Simulation summary

[HSE] trigonal C4Hf2MoSi in P3m1, ordered P3m1 structure with 20% unlike-atom pairs (remark: doubtful: it includes the strain energy of another functional's geometry): relative energy vs. the P3m1 ordering with 40% heteroatomic pairs = 15.74 meV atom⁻¹
[GAM] trigonal AsGa4N2P in P3m1, ordered P3m1 structure with 30% unlike-atom pairs (remark: doubtful: it includes the strain energy of another functional's geometry): relative energy vs. the P3m1 ordering with 40% heteroatomic pairs = -8.205 meV atom⁻¹
[SevenNet-l3i5 (machine-learned potential)] trigonal C4Nb2SiTa in P3m1, ordered P3m1 structure with 30% unlike-atom pairs: relative energy vs. the P3m1 ordering with 40% heteroatomic pairs = 0.944 meV atom⁻¹